Q: What does PBEsol ΔSCF on r2SCAN+rVV10 geometries give for a C atom (in C4H10Al; bonded to 2 H, C and Al; one of 2 alike) of reacted AlEt3 (split into C4H10Al (on O) and C2H5 (on Si)) on surface of dried amorphous SiO2, with exposed Si atoms under strain and 1.4 free OH per square nanometre (surface concentration Γ = 0.69 nm⁻²) (remark: its lab check passed, but had no case like this; one small patch, and a learned potential made the glass; the surface is metastable, as it has a lower form; other products may be lower)?
A: The C 1s core-electron binding energy (CEBE) from the adsorbate-free substrate's vacuum level on a scale anchored to one measured line is 289.25 eV.